[HSE06] Ca4PtP2 in R-3m: calculated least direct gap = 1.32 eV, density = 4.04 g/cm³, energy above competing phases = 85 meV/atom
[r2SCAN] CrMnSbO6 in P312, no. 149: calculated least direct gap = 1.38 eV
[r2SCAN] NpNiGa5 in P4/mmm: volume = 17.3 Å³ per atom
[PBE] ScCaSbTe in R3m, no. 160: volume = 29.1 Å³ per atom